Computed values

bismuth oxyselenide (Bi2O2Se) [C2/c, #15], (100) face, 12.4 Å film
functional: vdW-DF2
remark: doubtful: it includes the strain energy of another functional's geometry
γ_surf: 0.3 J/m^2

ordered In0.6Al0.4Sb(11-20) slab [R3m, #160], 6.8 Å film
functional: WC
remark: doubtful: it includes the strain energy of another functional's geometry
γ_surf: 0.5 J/m^2

Sn2HfSc3C2(11-20) slab [P3m1, #156], 6.7 Å film
functional: DFT-r2SCAN
γ_surf: 1.7 J/m^2

barium bismuth oxyborate (BaBiBO4) [C2/m, #12], (001) face, 12.8 Å film
functional: MACE-MPA-0 (machine-learned potential)
γ_surf: 0.2 J/m^2

Bi3Au3Ba(0001) slab [P6_3/m, #176], 12.0 Å film
functional: DFT-r2SCAN
remark: doubtful: it includes the strain energy of another functional's geometry
γ_surf: 0.4 J/m^2

SnCu5(100) slab [Cmmm, #65], 3.8 Å film
functional: DFT-PBEsol
γ_surf: 1.4 J/m^2

AgPdO2(100) slab [C2/m, #12], 5.7 Å film
functional: WC
remark: doubtful: it includes the strain energy of another functional's geometry
γ_surf: 1.1 J/m^2

CsRbY2Se4 [P-6m2], (11-20) surface, 10.4 Å film
functional: mBEEF
remark: doubtful: it includes the strain energy of another functional's geometry
γ_surf: 0.5 J/m^2

SnPdZr(010) slab [Pnma, #62], 9.0 Å film
functional: DFT-PBEsol
γ_surf: 1.6 J/m^2

Ti3SiC(001) slab [Pnma, #62], 17.6 Å film
functional: HISS
remark: doubtful: it includes the strain energy of another functional's geometry
γ_surf: 2.7 J/m^2

SnIn3(111) slab [Pm-3m, #221], 10.8 Å film
functional: PET-OMat-S (machine-learned potential)
γ_surf: 0.3 J/m^2

Sc4AsSe4(110) slab [I4/m, #87], 12.0 Å film
functional: PET-OMat-S (machine-learned potential)
γ_surf: 0.8 J/m^2

L12-ordered CuAu3(311) slab, 6.0 Å film
functional: WC
remark: doubtful: it includes the strain energy of another functional's geometry
γ_surf: 1.7 J/m^2

Al2Ga3SbN3As3(10-10) slab [P31m, #157], 10.3 Å film
functional: DFT-PBEsol
γ_surf: 0.0 J/m^2

Au2PdHf(001) slab [Pmmn, #59], 20.0 Å film
functional: PET-OMat-S (machine-learned potential)
γ_surf: 1.1 J/m^2

BiCo3La3(0001) slab [P6_3/m, #176], 6.3 Å film
functional: DFT-HSE06
remark: doubtful: it includes the strain energy of another functional's geometry
γ_surf: 1.4 J/m^2